Calculated properties

crystal, symmetry, case, functional, result
BaMgZn2, R3m, -, r2SCAN, formation energy -0.15 eV/atom
Ti2V4Pd3, Fmm2, +4.5% shear strain between [010] and [001], vdW-DF2, density of states within about 0.2 eV of the Fermi level 1.556 states/eV per atom; energy relative to the unstrained cell 6.807 meV/atom; shear stress 2.997 GPa
tetragonal Fe2AgGa3, P4/mmm, spins alternating (110) planes, PBEsol, density of states within about 0.4 eV of the Fermi level 0.770 states/eV per atom; largest spin moment on one atom 0.972 μB; energy relative to the ferromagnetic start -5.58 meV per Fe atom
rhombohedral AgIn, R-3m, -, PBEsol, calculated band gap 0.00 eV